Q: What does DFT-PBEsol give for Cd₂Ge₃O₈ [C2/m, monoclinic]?
A: The energy of formation is -1.6 eV/atom.